Ag$_{2}$SnGeCl$_{6}$ (R3)
functional: SevenNet-0 (machine-learned potential)
elastic constant C11: 14.47 GPa
elastic constant C12: 13.82 GPa
elastic constant C13: 6.42 GPa
elastic constant C33: 12.33 GPa
elastic constant C44: 0.86 GPa

LiAuTe$_{2}$ (P3m1)
functional: SevenNet-l3i5 (machine-learned potential)
elastic constant C11: 32.18 GPa
elastic constant C12: 60.81 GPa
elastic constant C13: 18.06 GPa
elastic constant C33: 62.43 GPa
elastic constant C44: -70.09 GPa

Na$_{2}$ScGaS$_{4}$ (I$\bar{4}$)
functional: LDA
elastic constant C11: 71.34 GPa
elastic constant C12: 34.18 GPa
elastic constant C13: 32.35 GPa
elastic constant C33: 23.63 GPa
elastic constant C44: 12.23 GPa

YZrTe (P4/nmm)
functional: MACE-MPA-0 (machine-learned potential)
elastic constant C11: 84.96 GPa
elastic constant C12: 96.57 GPa
elastic constant C13: 46.15 GPa
elastic constant C33: 109.5 GPa
elastic constant C44: 31.94 GPa

RbCdAsF$_{6}$ (P312)
functional: PBEsol
remark: doubtful: the cell is unstable against strain in DFT
elastic constant C11: -0.04 GPa
elastic constant C12: 91.07 GPa
elastic constant C13: 17.45 GPa
elastic constant C33: 23.88 GPa
elastic constant C44: 10.63 GPa

MgWO$_{4}$ (I4$_{1}$/a)
functional: PBEsol
remark: doubtful: the cell is unstable against strain in DFT
elastic constant C11: 152.5 GPa
elastic constant C12: 78.33 GPa
elastic constant C13: 80.13 GPa
elastic constant C33: 136.2 GPa
elastic constant C44: 6.00 GPa

Rb$_{2}$Na$_{2}$HgAs$_{2}$ (R$\bar{3}$m)
functional: PET-MAD-S 1.6 (machine-learned potential)
elastic constant C11: 26.35 GPa
elastic constant C12: 7.88 GPa
elastic constant C13: 9.33 GPa
elastic constant C33: 39.12 GPa
elastic constant C44: -1.34 GPa

Li$_{5}$PO (P4/mmm)
functional: MACE-MPA-0 (machine-learned potential)
remark: doubtful: the cell is unstable against strain in DFT
elastic constant C11: 83.53 GPa
elastic constant C12: 40.41 GPa
elastic constant C13: 41.81 GPa
elastic constant C33: 104.8 GPa
elastic constant C44: -30.45 GPa

ZnTlAs$_{3}$O$_{6}$ (R3)
functional: MACE-MPA-0 (machine-learned potential)
elastic constant C11: 21.48 GPa
elastic constant C12: 13.75 GPa
elastic constant C13: 13.37 GPa
elastic constant C33: 68.28 GPa
elastic constant C44: 0.64 GPa

Hf$_{3}$RuGa$_{2}$ (P4/mmm)
functional: PBEsol
remark: doubtful: the cell is unstable against strain in DFT
elastic constant C11: 121.5 GPa
elastic constant C12: 206.6 GPa
elastic constant C13: 115.9 GPa
elastic constant C33: 198.7 GPa
elastic constant C44: 56.00 GPa

KClF$_{2}$ (P6$_{3}$/mmc)
functional: PET-MAD-S 1.6 (machine-learned potential)
elastic constant C11: 30.47 GPa
elastic constant C12: 12.83 GPa
elastic constant C13: 15.81 GPa
elastic constant C33: 27.94 GPa
elastic constant C44: -3.79 GPa

PbGeAs$_{2}$ (I$\bar{4}$2d)
functional: PBEsol
remark: doubtful: the cell is unstable against strain in DFT
elastic constant C11: 103.3 GPa
elastic constant C12: 58.58 GPa
elastic constant C13: 35.45 GPa
elastic constant C33: 32.92 GPa
elastic constant C44: 10.64 GPa

BiNbO$_{4}$ (I4$_{1}$/a)
functional: PBEsol
remark: doubtful: the cell is unstable against strain in DFT
elastic constant C11: 196.5 GPa
elastic constant C12: 136.2 GPa
elastic constant C13: 72.65 GPa
elastic constant C33: 163.2 GPa
elastic constant C44: 25.76 GPa

VTaSi (P4/nmm)
functional: PET-OMAD-S (machine-learned potential)
remark: doubtful: the cell is unstable against strain in DFT
elastic constant C11: 183.1 GPa
elastic constant C12: 225.2 GPa
elastic constant C13: 99.48 GPa
elastic constant C33: 379.3 GPa
elastic constant C44: 61.16 GPa

Ti3FeRh2 (P4/mmm)
functional: r²SCAN
remark: doubtful: the cells may be in different spin or electronic states, so their differences needn't come from the stated change
elastic constant C11: 346.0 GPa
elastic constant C12: 111.2 GPa
elastic constant C13: 160.3 GPa
elastic constant C33: 278.8 GPa
elastic constant C44: 58.78 GPa

Ba$_{3}$MgO$_{4}$ (P6$_{3}$/mmc)
functional: PBEsol
remark: doubtful: the cell is unstable against strain in DFT
elastic constant C11: 50.08 GPa
elastic constant C12: 147.3 GPa
elastic constant C13: 39.35 GPa
elastic constant C33: 186.7 GPa
elastic constant C44: 25.63 GPa

RuCuIr$_{2}$ (Fm$\bar{3}$m)
functional: LDA
remark: doubtful: the cell is unstable against strain in DFT
elastic constant C11: 170.8 GPa
elastic constant C12: 377.9 GPa
elastic constant C44: 111.8 GPa

Nb4Cr (I4/m)
functional: PET-OMat-S (machine-learned potential)
elastic constant C11: 208.5 GPa
elastic constant C12: 184.9 GPa
elastic constant C13: 145.1 GPa
elastic constant C33: 262.0 GPa
elastic constant C44: -6.53 GPa

PtAuAl2 (Fm-3m)
functional: EAM (force field)
elastic constant C11: 67.38 GPa
elastic constant C12: 108.7 GPa
elastic constant C44: 41.58 GPa

CsLiAg2Te2 (P-3m1)
functional: PBEsol
remark: doubtful: the cell is unstable against strain in DFT
elastic constant C11: 57.10 GPa
elastic constant C12: 31.79 GPa
elastic constant C13: 14.81 GPa
elastic constant C33: 47.42 GPa
elastic constant C44: -18.96 GPa

ordered Al$_{0.5}$Ga$_{0.5}$Pt (I4/mmm)
functional: PET-OMat-S (machine-learned potential)
elastic constant C11: 219.7 GPa
elastic constant C12: 120.8 GPa
elastic constant C13: 171.4 GPa
elastic constant C33: 167.9 GPa
elastic constant C44: 49.65 GPa

KInCl$_{2}$ (R$\bar{3}$m)
functional: PET-OMat-S (machine-learned potential)
elastic constant C11: 8.93 GPa
elastic constant C12: 4.62 GPa
elastic constant C13: 7.05 GPa
elastic constant C33: 36.27 GPa
elastic constant C44: -2.64 GPa

TiPdGe (P-6m2)
functional: SevenNet-l3i5 (machine-learned potential)
elastic constant C11: 150.3 GPa
elastic constant C12: 208.9 GPa
elastic constant C13: 96.76 GPa
elastic constant C33: 143.5 GPa
elastic constant C44: 42.11 GPa

Hf$_{2}$Sn (I4/mmm)
functional: PET-OMat-S (machine-learned potential)
elastic constant C11: 133.8 GPa
elastic constant C12: 134.3 GPa
elastic constant C13: 69.66 GPa
elastic constant C33: 175.2 GPa
elastic constant C44: 83.65 GPa

MoCu$_{2}$ (I4/mmm)
functional: SevenNet-0 (machine-learned potential)
elastic constant C11: 181.2 GPa
elastic constant C12: 179.0 GPa
elastic constant C13: 118.9 GPa
elastic constant C33: 140.3 GPa
elastic constant C44: 50.41 GPa

RbVI$_{3}$ (P6$_{3}$/mmc)
functional: PBEsol
remark: not the ground state
elastic constant C11: 26.64 GPa
elastic constant C12: 9.69 GPa
elastic constant C13: 6.36 GPa
elastic constant C33: 29.98 GPa
elastic constant C44: -2.15 GPa
largest spin moment on one atom: 2.697 μB
experimental value: ordered moment = 1.4 μB (for V, extrapolated to 0 K)

CaSiAs$_{2}$ (I$\bar{4}$2d)
functional: PET-OMat-S (machine-learned potential)
remark: doubtful: the cell is unstable against strain in DFT
elastic constant C11: 112.6 GPa
elastic constant C12: 44.84 GPa
elastic constant C13: 34.34 GPa
elastic constant C33: 37.69 GPa
elastic constant C44: 15.93 GPa

D022 MoNi$_{3}$
functional: EAM (force field)
elastic constant C11: 136.1 GPa
elastic constant C12: 198.0 GPa
elastic constant C13: 127.3 GPa
elastic constant C33: 159.5 GPa
elastic constant C44: 90.42 GPa

K$_{2}$SnCl$_{6}$ (P$\bar{3}$m1)
functional: SOGGA
elastic constant C11: 31.02 GPa
elastic constant C12: 10.10 GPa
elastic constant C13: 0.77 GPa
elastic constant C33: 8.25 GPa
elastic constant C44: -1.59 GPa
highest zone-centre vibration of the computed cell: 303.4 cm⁻¹

TaAg$_{2}$Ga$_{3}$ (P4mm)
functional: MACE-MPA-0 (machine-learned potential)
remark: doubtful: the cell is unstable against strain in DFT
elastic constant C11: 137.4 GPa
elastic constant C12: 51.89 GPa
elastic constant C13: 54.71 GPa
elastic constant C33: 78.92 GPa
elastic constant C44: -35.57 GPa

CaZnGeSe$_{4}$ (I$\bar{4}$)
functional: PET-MAD-S 1.6 (machine-learned potential)
elastic constant C11: 45.34 GPa
elastic constant C12: 8.71 GPa
elastic constant C13: 19.46 GPa
elastic constant C33: 23.86 GPa
elastic constant C44: 13.80 GPa

TiPtGe (P$\bar{6}$m2)
functional: SevenNet-l3i5 (machine-learned potential)
elastic constant C11: 146.4 GPa
elastic constant C12: 268.9 GPa
elastic constant C13: 97.94 GPa
elastic constant C33: 158.5 GPa
elastic constant C44: 34.83 GPa